* hydroxylated monoclinic HfO2(-111), with 2.3 terminal OH, 2.3 bridging OH and 2.3 H2O per nm², recoil ejection of H2O from the surface, kick along the outward normal to the group H2O as a whole, which has 1 O-Hf bond to the surface and whose O lies 0.25 Å below the highest atom, 1.31 nm² cell at 0 K: r²SCAN molecular dynamics (remark: not checked against measurements; may be off, as the trajectory didn't conserve energy well) estimated outward kinetic energy E$_{k}$ retained by H$_{2}$O after ejection by a recoil of 1.59 eV 0.06 eV